{"formula": "fluorite CaF₂", "case": "cobalt substituting for calcium, site fraction 1/8", "xc": "PBEsol0", "calculated gap between filled and empty levels [eV]": 6.747, "net spin moment of the cell [μB]": 3, "largest spin moment on one atom [μB]": 2.745}
{"formula": "AgCu₂AlS₄ (silver copper aluminum sulfide)", "sg": "I4̄2m, tetragonal", "case": "nickel substituting for aluminum, site fraction 1/4", "xc": "r²SCAN", "density of states within about 0.4 eV of the Fermi level [states/eV per atom]": 0.639}